clean Si(001)-2x1, rebonded SB-stepped, reaction SnH4(g) → SnH3* + H* (dissociative adsorption) at the two atoms of the upper terrace's last dimer (bare Si and bare Si), surface supercell of 4.73 nm² / r2SCAN+rVV10 (remark: not checked against measurements; the steps were kept buckled, though a level form with spins is lower in some methods) / E_rxn (product vs. separated reactants): -2.46 eV